Calculated properties

Within WC, a (100)-cut slab of LaAu2ZnAl intermetallic (slab thickness of about 8 Å) is found to have a calculated band gap Eg of 0.00 eV. Within r2SCAN, the (100) surface of Mg2C3 (C2/m) (4.7 Å film) is found to have an E_vac − E_VBM of 4.33 eV. Within r2SCAN, the (010) surface of HfCoSi (Pnma) (5.7 Å film) is found to have a WF of 4.38 eV. β-CuB4O7 was studied in DD-RSH-CAM, where its calculated gap between the highest occupied and lowest unoccupied levels equals 9.108 eV and its largest single-site spin moment (m_max) equals 0.900 μB. Within HSE06, a (100)-cut slab of Ba2OHI (≈12-Å-thick layer, indices in the ordered crystal's lattice basis) is found to have a calculated minimum direct band gap of 4.089 eV. scandium aluminum nitride (Sc2AlN3) (#11) was studied in PET-MAD-S 1.6 (machine-learned potential), where its volume per atom equals 10.3 Å^3/atom. Within SevenNet-0 (machine-learned potential), the point defect V_{Au} (q = 0) (next to 2 Ag, 3 Au and 7 Zn) in Au5Ag2Zn5 intermetallic (#12) (36 atoms per supercell, pure elements as reference) is found to have an energy of formation of 0.68 eV. A (110) slab of V5Cr4 intermetallic (#139) (12.3 Å slab) was studied in r2SCAN, where its surface energy σ equals 3.01 J/m2.